In2SeS (space group R3m), sheet, 4 layers; HSE06@PBE; calculated band gap: 1.28 eV